First-principles data

## SrMgAg5 (I-4m2), -1% biaxial strain in the (001) plane
PBEsol results
average volume per atom: 20 Å3/atom

## CdSr2SeO6 (Fm-3m, #225)
SevenNet-0 (machine-learned potential) results
lowest ω_opt(Γ) (< 0 if imaginary): -153.0 1/cm